First-principles data

1. Rb3CrF7 (P4/mbm): r2SCAN+U paramagnetic Curie temperature θp -0.48 K
2. Sr2CaS3 (Immm): r2SCAN+rVV10 Vzz(Sr) 0.68 ×10²¹ V/m², asymmetry parameter of the electric field gradient at Sr 0.88, Sr quadrupolar coupling constant CQ (absolute value) 4.99 MHz, Sr NQR frequency ν_NQR (highest line) 0.777 MHz, Vzz(Ca) 0.88 ×10²¹ V/m², asymmetry parameter of the electric field gradient at Ca 0.57
3. KCaGeCl5 (C2/c): r2SCAN+rVV10 number of electrons in occupied 3p states per K atom 6.0, VBM-referenced center of mass of the occupied K 3p partial DOS -12.18 eV, number of electrons in occupied 4s states per Ge atom 1.9, VBM-referenced center of mass of the occupied Ge 4s partial DOS -5.49 eV, number of electrons in occupied 4p states per Ge atom 1.5, number of electrons in occupied 3p states per Cl atom 5.6
4. Tl2GeS3 (P-1): r2SCAN+rVV10 shifted to the HSE06 gap long-wavelength limit of the optical refractive index n∞ 2.64, ε∞ 6.95, refractive index n (λ = 589 nm) 2.90, long-wavelength birefringence 0.197, Δn at 589 nm 0.284, E_onset (direct absorption, α = 1/μm) 2.58 eV
5. Sr3In2O6 (I4/mmm): GW (G0W0 from r2SCAN) computed smallest direct band-gap energy Eg,dir 3.58 eV, quasiparticle residue at the top of the valence band 0.77, QP weight at the CBM 0.83, computed band-gap energy (incl. SOC) 2.82 eV, computed direct band gap with SOC 3.58 eV
6. Ca2GaRhO6 (P2_1/c): r²SCAN bulk modulus 177 GPa
7. Sc3IrO (Cmcm): r²SCAN hyperbolic window width 0.00 eV, average interband dielectric loss factor ε″ over the 800–2500 nm band 29
8. LaCuGe2 (Cmcm): r²SCAN bulk modulus 88 GPa
9. Y2Ir3GaSi4 (P-4m2): r²SCAN number of electrons in occupied 4d states per Y atom 2.1, mean energy of the filled yttrium 4d states measured from the Fermi level -2.86 eV, number of electrons in occupied 5d states per Ir atom 8.2, mean energy of the filled iridium 5d states measured from the Fermi level -3.37 eV, number of electrons in occupied 4s states per Ga atom 1.0, mean energy of the filled gallium 4s states measured from the Fermi level -8.12 eV
10. PuRh3 (Pm-3m): r²SCAN spectral reflectance R(λ) at 450 nm 62 %, spectral reflectance R(λ) at 550 nm 61 %, spectral reflectance R(λ) at 633 nm 64 %, spectral reflectance R(λ) at 650 nm 64 %
11. VRuIrAl (F-43m): r²SCAN volume per atom 13.5 Å³ per atom
12. Bi3B5O12 (Pnma): r2SCAN+rVV10 shear modulus G 36.6 GPa, modulus of elasticity in tension 94.8 GPa, Poisson's ratio σ 0.29, density 6.25 g/cm³, bulk modulus 75.8 GPa, A^U 0.63
13. Zr3Co2CuAl3 (P-62m): r²SCAN C11 242 GPa, C12 64.0 GPa, C13 104 GPa, C33 203 GPa, C44 113 GPa
14. Ca3MgU2N6 (C2/m): r²SCAN formation energy from the elements -1.48 eV per atom
15. Sr2CoSbO6 (P2_1/c): r2SCAN+U electron DOS mass mde 11 m0, effective density of states for electrons at T = 300 K 9.5e+20 per cm³, energy separation to the next conduction band of the same spin 0.00 eV, hole effective mass mp* 1.1 m0, hole density-of-states effective mass 2.2 m0, effective DOS Nv (T = 300 K) 8e+19 per cm³
16. Pd9Ag2Au (P4/mmm): r²SCAN plasma frequency 5.87 eV, rms Fermi velocity ⟨v_F²⟩^(1/2) 4.41 ×10⁵ m/s, product of electrical resistivity ρ and carrier mean free path λ 7.99 ×10⁻¹⁶ Ω m², lowest plasma frequency ωp 5.81 eV, maximum plasma frequency 5.90 eV, figure of merit ρλ along the optimal transport axis 7.95 ×10⁻¹⁶ Ω m²
17. Pt3ZnSi5 (C2/c): r²SCAN Bader volume averaged over Pt sites 23.1 Å^3, Bader volume averaged over Zn sites 11.8 Å^3, Bader volume averaged over Si sites 12.5 Å^3
18. RuMo2S4 (P-1): r2SCAN with spin–orbit coupling valence-band spin-splitting energy 0.00 meV, valence-band spin-splitting coefficient α 0.00 eV Å, conduction-band spin splitting Δc 0.00 meV, conduction-band spin-splitting coefficient α 0.00 eV Å
19. MgIrAs (P-62m): r²SCAN plasma frequency 4.44 eV, rms Fermi velocity ⟨v_F²⟩^(1/2) 7.37 ×10⁵ m/s, product of electrical resistivity ρ and carrier mean free path λ 19.8 ×10⁻¹⁶ Ω m², lowest plasma frequency ωp 1.68 eV, maximum plasma frequency 7.31 eV, figure of merit ρλ along the optimal transport axis 7.48 ×10⁻¹⁶ Ω m²
20. C6H5N3 (P21/m): r2SCAN+rVV10 E_hull 308 meV/atom, atomisation energy per atom 5.04 eV per atom, density 1.46 g/cm³
21. Gd3GaO (Pm-3m), 155Gd Mössbauer resonance: r²SCAN Gd isomer shift relative to the SmPd3 source 0.44 mm/s, quadrupolar coupling constant at the Gd nucleus -5.85 mm/s, Vzz(Gd) -13.3 ×10²¹ V/m², asymmetry parameter of the electric field gradient at Gd 0.16
22. Sc8BiSb5 (I-4): r²SCAN plasma frequency 0.99 eV, rms Fermi velocity ⟨v_F²⟩^(1/2) 1.87 ×10⁵ m/s, product of electrical resistivity ρ and carrier mean free path λ 100 ×10⁻¹⁶ Ω m², lowest plasma frequency ωp 0.99 eV, maximum plasma frequency 1.00 eV, figure of merit ρλ along the optimal transport axis 99.1 ×10⁻¹⁶ Ω m²
23. narsarsukite (Na2TiSi4O11): r²SCAN energy separation ΔE to the next valence band 0.00 eV
24. SrCdBiI (R-3m): r2SCAN+rVV10 electron DOS mass mde 0.19 m0, effective density of states for electrons at T = 300 K 2.1e+18 per cm³, E_CB2 − E_CB1 0.72 eV, hole effective mass mp* 0.65 m0, hole density-of-states effective mass 1.5 m0, effective DOS Nv (T = 300 K) 4.8e+19 per cm³